## cubic SnY3C (Pm-3m)
r²SCAN results
reflectance dip wavelength: 420 nm
reflectance at the dip: 35 %

## hexagonal Zr6GeTe2 (P-62m)
r²SCAN results
reflectance dip wavelength: 430 nm
reflectance at the dip: 41 %

## tetragonal Rh5TaTi4 (P4/mmm)
r²SCAN results
reflectance dip wavelength: 480 nm
reflectance at the dip: 49 %

## orthorhombic ZnPd2Ba2 (Immm)
r²SCAN results
reflectance dip wavelength: 450 nm
reflectance at the dip: 39 %

## Zr4C2SbP (P-6m2)
r²SCAN results
reflectance dip wavelength: 420 nm
reflectance at the dip: 38 %

## monoclinic TaTi2Te6 (C2/m)
r2SCAN+rVV10 results
reflectance dip wavelength: 580 nm
reflectance at the dip: 30 %

## rhombohedral GaPtO2 (R-3m)
r²SCAN results
reflectance dip wavelength: 540 nm
reflectance at the dip: 27 %

## rhombohedral Al9LaCa2 (R-3m)
r²SCAN results
reflectance dip wavelength: 420 nm
reflectance at the dip: 62 %

## hexagonal AuBa2Ge3 (P-6m2)
r²SCAN results
reflectance dip wavelength: 500 nm
reflectance at the dip: 32 %

## orthorhombic OsYB4 (Pbam)
r²SCAN results
reflectance dip wavelength: 710 nm
reflectance at the dip: 37 %

## rhombohedral La8As3Te4S (R-3m)
r2SCAN+rVV10 results
reflectance dip wavelength: 740 nm
reflectance at the dip: 9 %

## orthorhombic RhRuNiTi (Pmmm)
r²SCAN results
reflectance dip wavelength: 720 nm
reflectance at the dip: 62 %

## monoclinic Y6C2NS3 (C2/m)
r²SCAN results
reflectance dip wavelength: 390 nm
reflectance at the dip: 20 %

## antiperovskite Sc3AlC (Pm-3m)
r²SCAN results
reflectance dip wavelength: 690 nm
reflectance at the dip: 39 %

## tetragonal Al4PtIr3La2 (P-4m2)
r²SCAN results
reflectance dip wavelength: 560 nm
reflectance at the dip: 47 %

## hexagonal Au3Pd2Y3 (P-62m)
r²SCAN results
reflectance dip wavelength: 530 nm
reflectance at the dip: 42 %

## tetragonal Ru3Mn2V (P4/mmm)
r²SCAN results
reflectance dip wavelength: 740 nm
reflectance at the dip: 61 %

## rhombohedral CuPt3Ba8 (R-3m)
r2SCAN+rVV10 results
reflectance dip wavelength: 430 nm
reflectance at the dip: 12 %

## Hf3N (P6322)
r²SCAN results
reflectance dip wavelength: 570 nm
reflectance at the dip: 43 %

## monoclinic Au4CuHf (C2/m)
r²SCAN results
reflectance dip wavelength: 600 nm
reflectance at the dip: 41 %

## CaCu2P2 (I4/mmm)
r²SCAN results
reflectance dip wavelength: 440 nm
reflectance at the dip: 41 %

## Ca2Cu5Al5 (Pmmm)
r²SCAN results
reflectance dip wavelength: 670 nm
reflectance at the dip: 53 %

## ScPt2In2 (Pmmn)
r²SCAN results
reflectance dip wavelength: 400 nm
reflectance at the dip: 40 %

## tetragonal Pd2LaSbAs (P4/nmm)
r²SCAN results
reflectance dip wavelength: 690 nm
reflectance at the dip: 42 %

## cubic Ni3MgC (Pm-3m)
r²SCAN results
reflectance dip wavelength: 440 nm
reflectance at the dip: 35 %

## trigonal Cu2YRbSb2 (P-3m1)
r2SCAN+rVV10 results
reflectance dip wavelength: 420 nm
reflectance at the dip: 33 %

## full-Heusler GaCo2Sc
r²SCAN results
reflectance dip wavelength: 700 nm
reflectance at the dip: 48 %

## bcc As
r²SCAN results
reflectance dip wavelength: 690 nm
reflectance at the dip: 82 %

## Zr2Fe2Ir2GaAl (P-4m2)
r²SCAN results
reflectance dip wavelength: 630 nm
reflectance at the dip: 40 %

## monoclinic IrYLa (C2/m)
r²SCAN results
reflectance dip wavelength: 540 nm
reflectance at the dip: 39 %

## orthorhombic Pt2RhY5 (Pbam)
r²SCAN results
reflectance dip wavelength: 440 nm
reflectance at the dip: 31 %

## BaTiIr (P4/nmm)
r²SCAN results
reflectance dip wavelength: 410 nm
reflectance at the dip: 31 %